DFT results

Crystal & Space group & Theory & Result \\
\hline
YMg2CBi & P4/mmm & r2SCAN & shear modulus 62.6 GPa; E 148 GPa; lateral contraction ratio ν 0.18; mass density 5.90 g/cm³; bulk modulus of elasticity 78.0 GPa; AU 0.20 \\
LaMgPtZn2 & Imm2 & r2SCAN & formation enthalpy -0.64 eV per atom \\
Mg6ZnSb & Amm2 & r2SCAN & mean atoms-in-molecules (AIM) charge on Mg 1.23 e; mean atoms-in-molecules (AIM) charge on Zn -2.25 e; mean atoms-in-molecules (AIM) charge on Sb -2.55 e \\
Rb2SrPuBr8 & No. 2 & r²SCAN+U & EFG tensor eigenvalue Vzz for Rb 1.98 ×10²¹ V/m²; (Vxx − Vyy)/Vzz at the Rb site 0.75; magnitude of the Rb quadrupole coupling constant 6.38 MHz; highest Rb NQR frequency 3.48 MHz; EFG tensor eigenvalue Vzz for Sr -8.19 ×10²¹ V/m²; (Vxx − Vyy)/Vzz at the Sr site 0.76 \\
ScPd2InGa2 & No. 164 & r2SCAN & reflection dip wavelength λ_dip 420 nm; reflectance at the dip 44 % \\
Pd8ZnAl2 & No. 71 & r2SCAN & unscreened free-carrier plasma energy ħω_p 4.42 eV; smallest eigenvalue of the unscreened plasma frequency tensor 4.03 eV; plasmonic quality factor −ε1/ε2 at 633 nm 0.30; solar absorptivity of the opaque material 36 %; light transmittance τv of a 10 nm layer 23 %; hyperbolic bandwidth 0.00 eV \\
SrEuMnSe3 & No. 63 & r²SCAN+rVV10 & magnetic moment per atom 0.00 Bohr magnetons per atom \\
Zr4AsN2S & No. 187 & r2SCAN & interband contribution to ε2 at 0.5 eV 27; interband contribution to ε2 at 0.75 eV 20; interband contribution to ε2 at 1 eV 25; interband contribution to ε2 at 1.25 eV 24; interband contribution to ε2 at 1.5 eV 27; interband contribution to ε2 at 2 eV 18 \\
murdochite-type Ni6MnO8 & - & r²SCAN+U & mean atoms-in-molecules (AIM) charge on Ni 1.31 e; mean atoms-in-molecules (AIM) charge on Mn 1.97 e; mean atoms-in-molecules (AIM) charge on O -1.23 e \\
WCo5Ga4 & No. 123 & r2SCAN & Fermi-level DOS including spin-orbit effects 0.27 per eV per atom \\
Ba5Mo2N7 & No. 2 & r2SCAN & V/N 20.4 Å³ per atom \\
Ga2SeS2 & No. 44 & r2SCAN & mean atoms-in-molecules (AIM) charge on Ga 1.24 e; mean atoms-in-molecules (AIM) charge on Se -0.68 e; mean atoms-in-molecules (AIM) charge on S -0.90 e \\